Simulation summary

| Compound | Symmetry | Method | Result |
|---|---|---|---|
| B2BiCaGaO7 | Cmm2 | DFT (r2SCAN) | rms displacement at 298 K (Ga, a) 0.063 Å; rms displacement at 298 K (Ga, b) 0.060 Å; rms displacement at 298 K (Ga, c) 0.066 Å; rms displacement at 298 K (B, a) 0.071 Å; rms displacement at 298 K (B, b) 0.070 Å; rms displacement at 298 K (B, c) 0.065 Å |
| C4NbTi4 | I4/m | DFT (r2SCAN) | rms displacement at 298 K (Ti, c) 0.051 Å; rms displacement at 298 K (Ti, perpendicular to c) 0.052 Å; rms displacement at 298 K (Nb, c) 0.082 Å; rms displacement at 298 K (Nb, perpendicular to c) 0.049 Å; rms displacement at 298 K (C, c) 0.059 Å; rms displacement at 298 K (C, perpendicular to c) 0.059 Å |
| FeO8W2Y | P-1 | r2SCAN+U | rms displacement at 298 K (W, a) 0.062 Å; rms displacement at 298 K (W, b) 0.065 Å; rms displacement at 298 K (W, c) 0.066 Å; rms displacement at 298 K (O, a) 0.085 Å; rms displacement at 298 K (O, b) 0.088 Å; rms displacement at 298 K (O, c) 0.086 Å |
| BaO2Pd | Cmcm | DFT (r2SCAN) | rms displacement at 298 K (Ba, a) 0.093 Å; rms displacement at 298 K (Ba, b) 0.088 Å; rms displacement at 298 K (Ba, c) 0.091 Å; rms displacement at 298 K (Pd, a) 0.097 Å; rms displacement at 298 K (Pd, b) 0.077 Å; rms displacement at 298 K (Pd, c) 0.069 Å |
| DyS2Tl | R-3m | r2SCAN+rVV10 | rms displacement at 298 K (Tl, c) 0.155 Å; rms displacement at 298 K (Tl, perpendicular to c) 0.144 Å; rms displacement at 298 K (Dy, c) 0.099 Å; rms displacement at 298 K (Dy, perpendicular to c) 0.081 Å; rms displacement at 298 K (S, c) 0.096 Å; rms displacement at 298 K (S, perpendicular to c) 0.092 Å |
| FFeO3Se | P21/c | r2SCAN+U | rms displacement at 298 K (Fe, a) 0.089 Å; rms displacement at 298 K (Fe, b) 0.082 Å; rms displacement at 298 K (Fe, c) 0.075 Å; rms displacement at 298 K (Se, a) 0.084 Å; rms displacement at 298 K (Se, b) 0.094 Å; rms displacement at 298 K (Se, c) 0.073 Å |
| MgFeScO4 | Imma | r2SCAN+U | rms displacement at 298 K (Sc, a) 0.069 Å; rms displacement at 298 K (Sc, b) 0.057 Å; rms displacement at 298 K (Sc, c) 0.065 Å; rms displacement at 298 K (O, a) 0.070 Å; rms displacement at 298 K (O, b) 0.070 Å; rms displacement at 298 K (O, c) 0.071 Å |
| EuO8RbS2 | C2/c | DFT (r2SCAN) | rms displacement at 298 K (Rb, a) 0.130 Å; rms displacement at 298 K (Rb, b) 0.154 Å; rms displacement at 298 K (Rb, c) 0.156 Å; rms displacement at 298 K (Eu, a) 0.109 Å; rms displacement at 298 K (Eu, b) 0.091 Å; rms displacement at 298 K (Eu, c) 0.108 Å |
| Cd2HgMgSe4 | I-42m | r2SCAN+rVV10 | rms displacement at 298 K (Mg, c) 0.134 Å; rms displacement at 298 K (Mg, perpendicular to c) 0.135 Å; rms displacement at 298 K (Hg, c) 0.176 Å; rms displacement at 298 K (Hg, perpendicular to c) 0.179 Å; rms displacement at 298 K (Cd, c) 0.148 Å; rms displacement at 298 K (Cd, perpendicular to c) 0.149 Å |
| Ba2STe | R-3m | r2SCAN+rVV10 | rms displacement at 298 K (Ba, c) 0.107 Å; rms displacement at 298 K (Ba, perpendicular to c) 0.107 Å; rms displacement at 298 K (Te, c) 0.106 Å; rms displacement at 298 K (Te, perpendicular to c) 0.110 Å; rms displacement at 298 K (S, c) 0.112 Å; rms displacement at 298 K (S, perpendicular to c) 0.112 Å |
| MgTe | R-3m | r2SCAN+rVV10 | rms displacement at 298 K (Mg, c) 0.155 Å; rms displacement at 298 K (Mg, perpendicular to c) 0.139 Å; rms displacement at 298 K (Te, c) 0.140 Å; rms displacement at 298 K (Te, perpendicular to c) 0.134 Å |
| F2Gd2MgNa2O12Si4 | P21/c | DFT (r2SCAN) | rms displacement at 298 K (Na, a) 0.138 Å; rms displacement at 298 K (Na, b) 0.144 Å; rms displacement at 298 K (Na, c) 0.138 Å; rms displacement at 298 K (Gd, a) 0.070 Å; rms displacement at 298 K (Gd, b) 0.067 Å; rms displacement at 298 K (Gd, c) 0.070 Å |
| AsO6SbSr | P312 | DFT (r2SCAN) | rms displacement at 298 K (Sr, c) 0.073 Å; rms displacement at 298 K (Sr, perpendicular to c) 0.090 Å; rms displacement at 298 K (Sb, c) 0.076 Å; rms displacement at 298 K (Sb, perpendicular to c) 0.058 Å; rms displacement at 298 K (As, c) 0.076 Å; rms displacement at 298 K (As, perpendicular to c) 0.060 Å |
| C3Mg2 | Pnnm | DFT (r2SCAN) | rms displacement at 298 K (Mg, a) 0.080 Å; rms displacement at 298 K (Mg, b) 0.083 Å; rms displacement at 298 K (Mg, c) 0.089 Å; rms displacement at 298 K (C, a) 0.072 Å; rms displacement at 298 K (C, b) 0.079 Å; rms displacement at 298 K (C, c) 0.087 Å |
| Na2O3Zn2 | P43212 | DFT (r2SCAN) | rms displacement at 298 K (Na, c) 0.116 Å; rms displacement at 298 K (Na, perpendicular to c) 0.117 Å; rms displacement at 298 K (Zn, c) 0.089 Å; rms displacement at 298 K (Zn, perpendicular to c) 0.089 Å; rms displacement at 298 K (O, c) 0.097 Å; rms displacement at 298 K (O, perpendicular to c) 0.100 Å |
| Pt3Cd | Cmmm | DFT (r2SCAN) | rms displacement at 298 K (Pt, a) 0.073 Å; rms displacement at 298 K (Pt, b) 0.072 Å; rms displacement at 298 K (Pt, c) 0.073 Å; rms displacement at 298 K (Cd, a) 0.078 Å; rms displacement at 298 K (Cd, b) 0.075 Å; rms displacement at 298 K (Cd, c) 0.070 Å |
| AsLi3O4 | Pmn21 | DFT (r2SCAN) | rms displacement at 298 K (O, a) 0.087 Å; rms displacement at 298 K (O, b) 0.088 Å; rms displacement at 298 K (O, c) 0.090 Å |
| AsFeP | Pmn21 | DFT (r2SCAN) | rms displacement at 298 K (P, a) 0.063 Å; rms displacement at 298 K (P, b) 0.057 Å; rms displacement at 298 K (P, c) 0.055 Å |
| CaSc2O4 | Cmcm | DFT (r2SCAN) | rms displacement at 298 K (O, a) 0.070 Å; rms displacement at 298 K (O, b) 0.071 Å; rms displacement at 298 K (O, c) 0.074 Å |
| kyawthuite (BiSbO4) | C2/c | DFT (r2SCAN) | rms displacement at 298 K (O, a) 0.080 Å; rms displacement at 298 K (O, b) 0.082 Å; rms displacement at 298 K (O, c) 0.078 Å |
| AlGd3S7Zn | P63 | DFT (r2SCAN) | rms displacement at 298 K (S, c) 0.097 Å; rms displacement at 298 K (S, perpendicular to c) 0.093 Å |
| PRhZr | Pnma | DFT (r2SCAN) | rms displacement at 298 K (Zr, a) 0.058 Å; rms displacement at 298 K (Zr, b) 0.063 Å; rms displacement at 298 K (Zr, c) 0.056 Å; rms displacement at 298 K (Rh, a) 0.065 Å; rms displacement at 298 K (Rh, b) 0.062 Å; rms displacement at 298 K (Rh, c) 0.064 Å |
| CdMgTe4Zn2 | I-42m | r2SCAN+rVV10 | rms displacement at 298 K (Te, c) 0.115 Å; rms displacement at 298 K (Te, perpendicular to c) 0.117 Å |
| AsCaLaSe | R3m | r2SCAN+rVV10 | rms displacement at 298 K (Ca, c) 0.091 Å; rms displacement at 298 K (Ca, perpendicular to c) 0.098 Å; rms displacement at 298 K (La, c) 0.088 Å; rms displacement at 298 K (La, perpendicular to c) 0.081 Å; rms displacement at 298 K (As, c) 0.089 Å; rms displacement at 298 K (As, perpendicular to c) 0.084 Å |
| As2CuSb | I-42d | r2SCAN+rVV10 | rms displacement at 298 K (Cu, c) 0.111 Å; rms displacement at 298 K (Cu, perpendicular to c) 0.118 Å; rms displacement at 298 K (Sb, c) 0.096 Å; rms displacement at 298 K (Sb, perpendicular to c) 0.101 Å; rms displacement at 298 K (As, c) 0.103 Å; rms displacement at 298 K (As, perpendicular to c) 0.105 Å |
| Mg2O8SrV2 | I41cd | DFT (r2SCAN) | rms displacement at 298 K (Sr, c) 0.111 Å; rms displacement at 298 K (Sr, perpendicular to c) 0.104 Å; rms displacement at 298 K (Mg, c) 0.072 Å; rms displacement at 298 K (Mg, perpendicular to c) 0.080 Å; rms displacement at 298 K (V, c) 0.070 Å; rms displacement at 298 K (V, perpendicular to c) 0.067 Å |
| BaCuHo2O5 | Pnma | DFT (r2SCAN) | rms displacement at 298 K (Cu, a) 0.067 Å; rms displacement at 298 K (Cu, b) 0.063 Å; rms displacement at 298 K (Cu, c) 0.070 Å; rms displacement at 298 K (O, a) 0.079 Å; rms displacement at 298 K (O, b) 0.079 Å; rms displacement at 298 K (O, c) 0.083 Å |
| Ca2Fe2O7 | Imma | r2SCAN+U | rms displacement at 298 K (Ca, a) 0.076 Å; rms displacement at 298 K (Ca, b) 0.091 Å; rms displacement at 298 K (Ca, c) 0.120 Å; rms displacement at 298 K (Fe, a) 0.059 Å; rms displacement at 298 K (Fe, b) 0.058 Å; rms displacement at 298 K (Fe, c) 0.058 Å |
| O6SeSr3 | P21/c | DFT (r2SCAN) | rms displacement at 298 K (Sr, a) 0.089 Å; rms displacement at 298 K (Sr, b) 0.090 Å; rms displacement at 298 K (Sr, c) 0.088 Å; rms displacement at 298 K (Se, a) 0.060 Å; rms displacement at 298 K (Se, b) 0.061 Å; rms displacement at 298 K (Se, c) 0.059 Å |
| O6V2W | P42/mnm | r2SCAN+U | rms displacement at 298 K (V, c) 0.055 Å; rms displacement at 298 K (V, perpendicular to c) 0.065 Å; rms displacement at 298 K (W, c) 0.056 Å; rms displacement at 298 K (W, perpendicular to c) 0.060 Å; rms displacement at 298 K (O, c) 0.070 Å; rms displacement at 298 K (O, perpendicular to c) 0.075 Å |
| P2Sr | P21/c | DFT (r2SCAN) | rms displacement at 298 K (Sr, a) 0.107 Å; rms displacement at 298 K (Sr, b) 0.117 Å; rms displacement at 298 K (Sr, c) 0.116 Å; rms displacement at 298 K (P, a) 0.106 Å; rms displacement at 298 K (P, b) 0.113 Å; rms displacement at 298 K (P, c) 0.101 Å |
| CoPPd | P4/nmm | DFT (r2SCAN) | rms displacement at 298 K (Co, c) 0.071 Å; rms displacement at 298 K (Co, perpendicular to c) 0.060 Å; rms displacement at 298 K (Pd, c) 0.070 Å; rms displacement at 298 K (Pd, perpendicular to c) 0.099 Å; rms displacement at 298 K (P, c) 0.061 Å; rms displacement at 298 K (P, perpendicular to c) 0.070 Å |